DFT results

| compound | system | method | remark | ¹⁷O quadrupole coupling C_Q (eQV_zz/h) [MHz] |
|---|---|---|---|---|
| amorphous InGaZnO₄ generated with a cooling rate of 3 K/ps | O atom (bonded to 1 In, 1 Ga and 1 Zn; 3.24 Å from the defect) at an O vacancy holding one H (charge +1; as H on metal; the missing O was bonded to 1 In, 1 Ga and 1 Zn; nearest metals Ga at 1.9 Å, Zn at 1.9 Å, In at 2.2 Å, Ga at 3.5 Å and Ga at 3.5 Å) | LAK on r²SCAN geometries | such values missed their lab check; a learned potential made the glass | 3.44 |